Within r²SCAN, MgCdZn2Se4 (No. 8) is found to have an E_f of -1.0 eV atom⁻¹.
RbHgF2Br (P21/m) was studied in LDA (remark: doubtful: it includes the strain energy of another functional's geometry), where its E_f equals -2.0 eV atom⁻¹.
Cu4AlGa2BS8 (No. 5) was studied in r²SCAN, where its E_f equals -0.7 eV atom⁻¹.
Ag4Cu (No. 87) was studied in r²SCAN, where its E_f equals 0.1 eV atom⁻¹.
NbMo2Al8 (No. 12) was studied in PBEsol, where its E_f equals -0.3 eV atom⁻¹.
Within LDA, Pd7Pb8 (P2/m) (remark: doubtful: it includes the strain energy of another functional's geometry) is found to have an E_f of -0.2 eV atom⁻¹.
BaMgZn2Ga2 (No. 164) was studied in SevenNet-0 (machine-learned potential), where its E_f equals -0.3 eV atom⁻¹.
Within PBEsol, In5N3P2 (No. 160) is found to have an E_f of 0.1 eV atom⁻¹.